Relaxed structures from a DFT study of Si on Ga's site next to a vacancy of As in GaAs (F-43m)

They can include metastable forms, forms that only their symmetry keeps from distorting, and reference structures, such as a clean host or a free molecule. Many lattices were held, and may come from another functional. Learned potentials proposed many of the starting structures, and made any amorphous part.

A supercell with the defect (31 As, 31 Ga and 1 Si atoms), relaxed in r2SCAN:
63
Lattice="0 0 -11.3358 11.3362 0 0 0 -11.3362 0" pbc="T T T"
Ga 5.714 -11.311 -11.29
Ga 2.906 -8.498 -11.323
Ga 8.524 -8.48 -11.312
Ga 0.024 -5.615 -11.33
Ga 8.466 -2.856 -11.328
As 1.589 -4.19 -10.098
As 4.355 -7.045 -9.954
As 7.047 -4.343 -9.957
As 4.274 -1.454 -9.985
As 1.441 -9.913 -9.927
As 7.123 -9.895 -9.88
As 9.96 -7.062 -9.911
As 9.921 -1.438 -9.926
Ga 2.859 -5.642 -8.578
Ga 0.07 -2.846 -8.578
Ga 0.021 -8.498 -8.503
Ga 5.692 -8.48 -8.48
Ga 8.504 -5.676 -8.5
Ga 5.676 -2.855 -8.538
Ga 2.844 -0.032 -8.541
Ga 8.517 -0.017 -8.487
As 4.264 -9.939 -7.1
As 9.92 -9.906 -7.083
As 1.439 -7.051 -7.115
As 4.25 -4.248 -7.101
As 9.905 -4.22 -7.099
As 1.421 -1.423 -7.104
As 7.077 -1.438 -7.083
As 7.093 -7.062 -7.044
Ga 2.818 -8.508 -5.705
Ga 11.302 -5.664 -5.701
Ga 2.863 -2.805 -5.683
Ga 5.663 -0.013 -5.65
Ga 11.319 -0.009 -5.685
Ga 8.501 -8.498 -5.647
Ga 5.674 -5.615 -5.644
Ga 8.426 -2.845 -5.599
As 1.392 -9.899 -4.276
As 4.288 -7.103 -4.25
As 1.386 -4.202 -4.282
As 7.077 -9.912 -4.227
As 9.888 -7.051 -4.228
As 4.248 -1.423 -4.216
As 9.9 -1.423 -4.247
As 6.906 -4.189 -4.08
Ga 2.634 -5.834 -3.034
Ga 2.798 -11.319 -2.869
Ga 5.681 -8.498 -2.762
Ga 11.299 -8.508 -2.85
Ga 8.426 -5.642 -2.808
Ga 11.321 -2.805 -2.805
Ga 8.463 -0.032 -2.824
Ga 5.255 -2.904 -2.469
As 4.257 -9.95 -1.411
As 9.904 -9.939 -1.404
As 1.418 -7.104 -1.379
As 9.903 -4.249 -1.418
As 7.02 -1.454 -1.393
As 1.453 -1.424 -1.42
As 7.05 -7.045 -1.312
Ga 3.202 -2.905 -0.415
Si 5.517 -5.511 -0.15
Ga 0.018 -0.014 -0.005

A supercell with the defect (31 As, 31 Ga and 1 Si atoms), relaxed in HSE06:
63
Lattice="0 0 -11.3358 11.3362 0 0 0 -11.3362 0" pbc="T T T"
Ga 5.714 -11.312 -11.29
Ga 2.911 -8.499 -11.322
Ga 8.525 -8.481 -11.309
Ga 0.025 -5.615 -11.328
Ga 8.464 -2.859 -11.328
As 1.595 -4.187 -10.105
As 4.361 -7.044 -9.956
As 7.045 -4.35 -9.959
As 4.274 -1.457 -9.987
As 1.441 -9.91 -9.928
As 7.124 -9.897 -9.88
As 9.961 -7.062 -9.909
As 9.92 -1.438 -9.929
Ga 2.862 -5.643 -8.582
Ga 0.072 -2.847 -8.583
Ga 0.023 -8.499 -8.5
Ga 5.695 -8.481 -8.479
Ga 8.506 -5.676 -8.498
Ga 5.676 -2.859 -8.541
Ga 2.843 -0.035 -8.544
Ga 8.518 -0.019 -8.486
As 4.262 -9.938 -7.103
As 9.921 -9.907 -7.083
As 1.441 -7.048 -7.116
As 4.251 -4.251 -7.102
As 9.904 -4.218 -7.1
As 1.42 -1.424 -7.105
As 7.075 -1.438 -7.084
As 7.095 -7.062 -7.043
Ga 2.821 -8.506 -5.706
Ga 11.303 -5.662 -5.701
Ga 2.867 -2.804 -5.685
Ga 5.664 -0.01 -5.652
Ga 11.321 -0.01 -5.684
Ga 8.504 -8.499 -5.645
Ga 5.676 -5.616 -5.643
Ga 8.421 -2.847 -5.596
As 1.389 -9.893 -4.278
As 1.386 -4.197 -4.282
As 7.076 -9.91 -4.226
As 4.292 -7.104 -4.25
As 9.888 -7.048 -4.227
As 4.248 -1.42 -4.218
As 9.898 -1.423 -4.248
As 6.899 -4.187 -4.073
Ga 2.629 -5.84 -3.039
Ga 2.794 -11.319 -2.874
Ga 5.681 -8.499 -2.757
Ga 11.298 -8.506 -2.847
Ga 8.422 -5.642 -2.806
Ga 11.32 -2.803 -2.802
Ga 8.46 -0.034 -2.824
Ga 5.247 -2.901 -2.464
As 4.256 -9.954 -1.412
As 9.901 -9.938 -1.406
As 1.419 -7.105 -1.376
As 9.903 -4.25 -1.418
As 7.017 -1.457 -1.393
As 1.45 -1.42 -1.419
As 7.048 -7.044 -1.307
Ga 3.204 -2.901 -0.422
Si 5.52 -5.515 -0.148
Ga 0.016 -0.011 -0.004

A supercell with the defect (31 As, 31 Ga and 1 Si atoms), relaxed in PBEsol:
63
Lattice="0 0 -11.3358 11.3362 0 0 0 -11.3362 0" pbc="T T T"
Ga 5.71 -11.318 -11.294
Ga 2.909 -8.494 -11.325
Ga 8.514 -8.476 -11.317
Ga 0.021 -5.622 -11.329
Ga 8.466 -2.854 -11.331
As 1.58 -4.193 -10.09
As 4.355 -7.029 -9.966
As 7.042 -4.335 -9.962
As 4.266 -1.465 -9.993
As 1.441 -9.909 -9.929
As 7.119 -9.896 -9.885
As 9.953 -7.064 -9.911
As 9.92 -1.434 -9.929
Ga 2.858 -5.646 -8.575
Ga 0.064 -2.839 -8.574
Ga 0.018 -8.498 -8.503
Ga 5.686 -8.476 -8.49
Ga 8.498 -5.672 -8.506
Ga 5.673 -2.854 -8.537
Ga 2.835 -0.035 -8.543
Ga 8.515 -0.014 -8.489
As 4.261 -9.937 -7.104
As 9.921 -9.908 -7.083
As 1.438 -7.053 -7.112
As 7.093 -7.064 -7.051
As 4.249 -4.251 -7.101
As 9.902 -4.222 -7.103
As 1.422 -1.427 -7.098
As 7.076 -1.435 -7.084
Ga 2.817 -8.505 -5.698
Ga 11.304 -5.663 -5.7
Ga 2.868 -2.806 -5.675
Ga 5.663 -0.01 -5.651
Ga 11.323 -0.007 -5.681
Ga 8.501 -8.497 -5.65
Ga 5.674 -5.623 -5.646
Ga 8.431 -2.84 -5.603
As 1.399 -9.905 -4.268
As 1.386 -4.201 -4.282
As 7.075 -9.909 -4.227
As 4.288 -7.096 -4.243
As 9.891 -7.053 -4.23
As 4.266 -1.438 -4.206
As 9.906 -1.427 -4.246
As 6.914 -4.194 -4.088
Ga 2.678 -5.776 -2.99
Ga 11.306 -8.505 -2.851
Ga 2.803 -0.002 -2.864
Ga 5.679 -8.494 -2.759
Ga 8.429 -5.646 -2.81
Ga 11.33 -2.806 -2.799
Ga 8.462 -0.035 -2.833
Ga 5.264 -2.952 -2.475
As 4.255 -9.955 -1.412
As 9.899 -9.936 -1.407
As 1.425 -7.096 -1.38
As 9.903 -4.251 -1.419
As 7.011 -1.464 -1.402
As 1.463 -1.439 -1.4
As 7.037 -7.029 -1.312
Ga 3.195 -2.954 -0.405
Si 5.495 -5.468 -0.172
Ga 0.017 -0.009 -0.006

A supercell with the defect (31 As, 31 Ga and 1 Si atoms), relaxed in RPBE:
63
Lattice="0 0 -11.3358 11.3362 0 0 0 -11.3362 0" pbc="T T T"
Ga 5.702 -11.335 -11.302
Ga 2.909 -8.483 -11.33
Ga 8.511 -8.48 -11.316
Ga 0.02 -5.628 -11.328
As 1.58 -4.195 -10.093
As 4.365 -7.021 -9.976
As 7.03 -4.347 -9.974
As 4.248 -1.491 -10.014
As 1.442 -9.903 -9.934
As 7.115 -9.911 -9.89
As 9.954 -7.069 -9.909
As 9.915 -1.439 -9.935
Ga 2.861 -5.645 -8.578
Ga 0.065 -2.84 -8.578
Ga 2.833 -0.04 -8.556
Ga 0.021 -8.499 -8.498
Ga 5.688 -8.48 -8.493
Ga 8.496 -5.674 -8.508
Ga 5.665 -2.859 -8.547
Ga 8.515 -0.02 -8.489
As 4.255 -9.934 -7.104
As 9.921 -9.911 -7.083
As 7.095 -7.069 -7.05
As 1.442 -7.049 -7.111
As 4.248 -4.251 -7.098
As 9.903 -4.221 -7.101
As 1.421 -1.424 -7.102
As 7.069 -1.439 -7.089
Ga 2.822 -8.488 -5.683
Ga 11.313 -5.659 -5.691
Ga 2.867 -2.799 -5.674
Ga 5.662 -0.008 -5.652
Ga 11.324 -0.005 -5.68
Ga 8.505 -8.5 -5.646
Ga 5.676 -5.628 -5.648
Ga 8.426 -2.841 -5.604
As 1.402 -9.902 -4.266
As 1.397 -4.194 -4.271
As 7.07 -9.903 -4.225
As 4.281 -7.066 -4.219
As 9.893 -7.049 -4.226
As 4.275 -1.446 -4.2
As 9.902 -1.424 -4.247
As 6.911 -4.195 -4.088
Ga 2.769 -5.656 -2.899
Ga 2.805 -0.006 -2.863
Ga 5.674 -8.484 -2.759
Ga 11.321 -8.488 -2.846
Ga 8.426 -5.645 -2.807
Ga 11.331 -2.799 -2.801
Ga 8.448 -0.041 -2.835
Ga 5.23 -3.012 -2.477
As 4.255 -9.955 -1.413
As 9.9 -9.934 -1.414
As 1.449 -7.066 -1.387
As 9.906 -4.251 -1.42
As 6.989 -1.492 -1.419
As 1.469 -1.446 -1.393
As 7.028 -7.021 -1.302
Ga 3.192 -3.012 -0.438
Si 5.486 -5.466 -0.182
Ga 8.457 -2.859 -0.003
Ga 0.016 -0.008 -0.007
